Calculated properties

crystal & symmetry & system & theory & peak figure of merit with electrons at 300 K for the calculated lattice \\
\hline
Ge4Te3Se & #160 & - & derived from AMSET without the carriers' screening of phonons (r2SCAN's bands fitted to HSE06's, with spin-orbit coupling), and from the phonons' Boltzmann equation (r2SCAN+rVV10) & 0.167 \\
stannite Cu2ZnGeS4 & - & temperature: 300, bands: hse06, carriers: electrons, doping: 19 & derived from AMSET without the carriers' screening of phonons (r2SCAN's bands fitted to HSE06's, with spin-orbit coupling), and from the phonons' Boltzmann equation (r2SCAN) & 0.0145 \\
Ag2ZnSiTe4 & #82 & - & derived from AMSET without the carriers' screening of phonons (r2SCAN's bands fitted to HSE06's, with spin-orbit coupling), and from the phonons' Boltzmann equation (r2SCAN+rVV10) & 0.159 \\
Cu2CdO4 & #88 & - & derived from AMSET without the carriers' screening of phonons (r2SCAN's bands fitted to HSE06's, with spin-orbit coupling), and from the phonons' Boltzmann equation (r2SCAN+U) & 0.027 \\
Cu2MgSnTe4 & #121 & - & derived from AMSET without the carriers' screening of phonons (r2SCAN's bands fitted to HSE06's, with spin-orbit coupling), and from the phonons' Boltzmann equation (r2SCAN) & 0.084 \\
Cd2Ge2AsP3 & #5 & - & derived from AMSET without the carriers' screening of phonons (r2SCAN's bands fitted to HSE06's, with spin-orbit coupling), and from the phonons' Boltzmann equation (r2SCAN) & 0.023 \\
BiScTeO6 & #163 & - & derived from AMSET without the carriers' screening of phonons (r2SCAN's bands fitted to HSE06's, with spin-orbit coupling), and from the phonons' Boltzmann equation (r2SCAN+rVV10) & 0.0094 \\
SbSiTe3 & #148 & - & derived from AMSET without the carriers' screening of phonons (r2SCAN's bands fitted to HSE06's, with spin-orbit coupling), and from the phonons' Boltzmann equation (r2SCAN+rVV10) & 0.062 \\